Simulation summary

## Ni2B contact to AlGaSb2 (001)
DFT (r2SCAN) results
interfacial energy γ: 0.75 J m⁻²

## SrSi contact to Si (110), with S segregation
DFT (r2SCAN) results
interfacial energy γ: -0.20 J m⁻²

## Nb3Au contact to ZnTe (110)
DFT (r2SCAN) results
interfacial energy γ: 0.92 J m⁻²

## YAg contact to β-Ga2O3 (-201)
DFT (r2SCAN) results
interfacial energy γ: -5.57 J m⁻²